[r2SCAN+D4] Sb2Se in P-3m1 (remark: only rough, in a semimetal): intermediate-to-maximum principal plasma frequency ratio = 1
[r2SCAN] YNi3Si2 in Imma: photon-energy span of the hyperbolic band = 0.00 eV, CIELAB chroma = 3, L* colour parameter = 71, CIELAB a* = 0.00, b* component in CIE L*a*b* color space = 3, lowest plasma energy ħω_p over all polarisations = 2.98 eV
[r2SCAN+rVV10 with independent particles and HSE06's gap, at long wavelengths] tetragonal BeCdTe2 in P-4m2: Δn(ω→0) in the IPA = 0.071, n(0) (IPA) = 2.67
[r2SCAN] rhombohedral AgO2Tb in R-3m: formation energy per atom = -2.5 eV/atom